Calculated properties

Crystal	Symmetry	Functional	Energy of the lowest non-altermagnetic order relative to the lowest altermagnetic order [meV per magnetic atom]
Ni4(PO4)3	I-42d	r²SCAN+U	-12.5
tetragonal Sr3Cr2O7	I4/mmm, no. 139	r²SCAN+U	-24.3
cubic Lu2Mn2O7	Fd-3m, no. 227	r²SCAN	-8.6
orthorhombic Ba2CeMnO5	Cmc2_1, no. 36	r²SCAN+U	-24.2
monoclinic CoPO4	Cc, no. 9	r²SCAN+U+rVV10	-4.7
tetragonal NiTiTeO6	P4_2nm, no. 102	r²SCAN+U	-5.3
monoclinic Cr2F5	C2/c, no. 15	r²SCAN+U	-0.6
eta-Fe5Si3	-	r²SCAN	-224.5
orthorhombic SrGd2O4	Pnma, no. 62	r²SCAN	-1.7
LiNbO3-type MnTiO3	-	r²SCAN+U	1.1
monoclinic SrLaZnRuO6	Pc, no. 7	r²SCAN	-2.0
orthorhombic GdGaO3	Pnma, no. 62	r²SCAN	-0.6
monoclinic Sr2GdRuO6	P2_1/c, no. 14	r²SCAN	-0.4
hexagonal MnNiGa	-	r²SCAN	-77.1
monoclinic Ni2V4O9	Cc, no. 9	r²SCAN+U	-7.8